Calculated properties

[r2SCAN+rVV10] defect chalcopyrite HgIn2Se4: density = 6.20 g/cm³, energy above competing phases = -22 meV/atom, cohesive energy = 2.98 eV/atom [experiment: density = 6.3 g/cm³ (defect chalcopyrite)]
[r2SCAN] K2CoO2 (Ibam): formation energy = -1.26 eV/atom
[optB86b-vdW] H3O3Tm (#9): density = 5.63 g/cm³, energy above competing phases = 26 meV/atom [experiment: H3O3Tm (P63/m): density = 6.28 g/cm³]
[the Wannier-Mott model (on r2SCAN's masses and permittivity)] AsBaHMg (#31): calculated binding energy of the exciton that the optical gap counts = 0.08 eV
[HSE06] Li2TiN2 (Ibam): calculated least direct gap = 3.32 eV, density = 2.60 g/cm³
[r2SCAN+rVV10] ordered BaMg0.5Zn1.5Bi2 (#21): energy above competing phases = 54 meV/atom
[r2SCAN] Ga7Ge4Mn9 (#99): formation energy = -0.15 eV/atom
[r2SCAN] BSi2Ti4V (#140): formation energy = -0.69 eV/atom
[r2SCAN+rVV10] HfS2Sr (#194): volume = 20.6 Å³/atom
[r2SCAN] KMn2Zn2As3 (Pmmm): formation energy = -0.48 eV/atom
[r2SCAN] CsMnO3 (#57): volume = 18.9 Å³/atom
[rev-vdW-DF2] Ba2Br2O4Pd3 (#139): density = 5.66 g/cm³, energy above competing phases = 147 meV/atom, states at Fermi level = 0.49 per eV per atom